According to DD-PBE0 on HSE06 geometries, a Cl dopant on a C site (Cl_C) in 4H-silicon carbide (4H polytype, charge 0, spin 1/2, on the hexagonal site of C, about Cs symmetry, nucleus: Cl with 3 Si at 2.20 to 2.51 Å, part of the defect, 2.51 Å from the atom with the most spin) has a ³⁵Cl nuclear quadrupole coupling constant e²qQ/h of 19.6 MHz and a Voronoi atomic spin population ρ of 0.017 electrons.